Computed values

## Sr2AgGeSi2 in Fmmm, No. 69
r2SCAN results
mean interband ε2 from 800 to 2500 nm: 12